Simulation summary

Task: estimate the DFT-r2SCAN result for Cd3Au5Ca4 in Pm, #6.
Answer: crystal density 8.88 g/cm³, energy above the convex hull of competing phases 0 meV/atom, E_coh per atom 3.08 eV per atom and DOS at the Fermi level 0.44 per eV per atom

Q: What does DFT-r2SCAN give for UN2 in I41/acd?
A: The crystal density is 12.08 g/cm³ and the E_coh per atom is 6.57 eV per atom.
Experiment gives UN2 (cubic, Fm-3m) a density of 11.73 g/cm³ (theoretical density).

Q: What does r²SCAN+rVV10 give for ZnBiO2I in P4mm, #99?
A: The crystal density is 7.08 g/cm³, the energy above the convex hull of competing phases is 72 meV/atom and the E_coh per atom is 3.53 eV per atom.

Q: What does r²SCAN+U give for Mn3Cr4O12 in R3c?
A: The crystal density is 4.98 g/cm³.

Q: What does r²SCAN+rVV10 give for Bi2Tc2Ba in I4/mmm, #139?
A: The crystal density is 9.39 g/cm³, the energy above the convex hull of competing phases is 500 meV/atom, the E_coh per atom is 4.11 eV per atom and the DOS at the Fermi level is 0.58 per eV per atom.

Task: estimate the DFT-r2SCAN result for delta-Al3Pd2.
Answer: crystal density 6.14 g/cm³, E_coh per atom 4.60 eV per atom and DOS at the Fermi level 0.217 per eV per atom
Experiment gives it a density of 6.132 g/cm³ (X-ray).

Task: estimate the r²SCAN+U result for GaMgNaF6 in R3, #146.
Answer: crystal density 3.52 g/cm³

Task: estimate the r²SCAN+U+rVV10 result for MnF3 in C2/c, #15.
Answer: crystal density 3.87 g/cm³ and energy above the convex hull of competing phases -104 meV/atom
When it is measured, the density is 3.701 g/cm³ (monoclinic, VF3 type, powder, 291 K, X-ray diffraction).

Task: estimate the r²SCAN+rVV10 result for Hg3K2Te4 in Ibam, #72.
Answer: crystal density 6.24 g/cm³, energy above the convex hull of competing phases 24 meV/atom and E_coh per atom 2.12 eV per atom

Q: What does DFT-r2SCAN give for Cu3IrH6 in P6322, #182?
A: The crystal density is 6.68 g/cm³, the energy above the convex hull of competing phases is 58 meV/atom and the E_coh per atom is 3.22 eV per atom.

Q: What does DFT-r2SCAN give for AgMg5 in P-62m, #189?
A: The crystal density is 3.08 g/cm³, the E_coh per atom is 1.97 eV per atom and the DOS at the Fermi level is 0.26 per eV per atom.

Task: estimate the DFT-r2SCAN result for Ga6P7H3 in P1.
Answer: crystal density 3.65 g/cm³, energy above the convex hull of competing phases 32 meV/atom and E_coh per atom 3.35 eV per atom

Q: What does r²SCAN+rVV10 give for SCl5PO in P-1, #2?
A: The crystal density is 2.13 g/cm³, the energy above the convex hull of competing phases is 40 meV/atom and the E_coh per atom is 2.88 eV per atom.

Task: estimate the DFT-PBE result for Ti6CSb2N in Fm-3m, #225.
Answer: crystal density 6.11 g/cm³, energy above the convex hull of competing phases 127 meV/atom, E_coh per atom 5.72 eV per atom and DOS at the Fermi level 1.19 per eV per atom

Task: estimate the DFT-PBE result for MgLi2Si in Fm-3m, #225.
Answer: crystal density 1.80 g/cm³, energy above the convex hull of competing phases 66 meV/atom, E_coh per atom 2.50 eV per atom and DOS at the Fermi level 0.19 per eV per atom

Task: estimate the r²SCAN+rVV10 result for Na2HgSe2 in P3m1.
Answer: crystal density 5.45 g/cm³ and E_coh per atom 2.55 eV per atom